Computed values

compound & symmetry & theory & remark & energy relative to the composition-weighted average of ZnGePAs and ZnGePSb in their R3m forms [meV atom⁻¹] \\
\hline
Zn3Ge3P3SbAs2 & Cm & vdW-DF-cx & doubtful: it includes the strain energy of another functional's geometry & 0.027 \\